DFT results

HSE06 predicts that K2MoOCl5 (Pnma) has a calculated lowest direct bandgap of 3.08 eV.
HSE06 predicts that V2BaO2F8 (P-1) has a calculated lowest direct bandgap of 5.23 eV and a calculated E_gap with SO coupling of 5.21 eV.
r2SCAN predicts that Na3InCr2S6 (C2/m) has a calculated lowest direct bandgap of 2.15 eV.
HSE06 predicts that SnMgRb (C2/m) has a calculated lowest direct bandgap of 0.55 eV, a calculated E_gap with SO coupling of 0.38 eV and a calculated SOC-corrected minimum direct gap of 0.47 eV.
HSE06 gives NaIn2MoF8 (C2/m) a calculated lowest direct bandgap of 3.41 eV.
HSE06 gives PbInBr3 (P21/m) a calculated lowest direct bandgap of 2.74 eV, a calculated E_gap with SO coupling of 2.39 eV and a calculated SOC-corrected minimum direct gap of 2.42 eV.
HSE06 predicts that SmCoH6 (R-3m) (remark: 4f levels left out) has a calculated lowest direct bandgap of 3.57 eV.
r2SCAN+rVV10 gives Cd2PdBr8 (C2/m) a calculated lowest direct bandgap of 1.20 eV.
HSE06 gives KPuO5P (C2/c) a calculated lowest direct bandgap of 2.74 eV.
HSE06 predicts that Rb2SiO3 (P21/c) has a calculated lowest direct bandgap of 5.18 eV and a calculated E_gap with SO coupling of 5.18 eV.
HSE06 predicts that Pt2CoCs2Se4 (Fmmm) has a calculated lowest direct bandgap of 1.98 eV and a calculated E_gap with SO coupling of 1.87 eV.
HSE06 predicts that PuNaF4 (P4/mmm) has a calculated lowest direct bandgap of 3.62 eV.
HSE06 gives BiTmCa2O6 (R3) (remark: 4f levels left out) a calculated lowest direct bandgap of 3.90 eV, a calculated E_gap with SO coupling of 3.74 eV and a calculated SOC-corrected minimum direct gap of 3.91 eV.
HSE06 gives K4IrO5 (I4) a calculated lowest direct bandgap of 2.41 eV.
HSE06 gives ScAs3S6 (P21/m) a calculated lowest direct bandgap of 1.26 eV and a calculated E_gap with SO coupling of 1.26 eV.
HSE06 predicts that rubidium bismuth molybdate (P21/c) has a calculated lowest direct bandgap of 4.06 eV, a calculated E_gap with SO coupling of 3.75 eV and a calculated SOC-corrected minimum direct gap of 3.75 eV.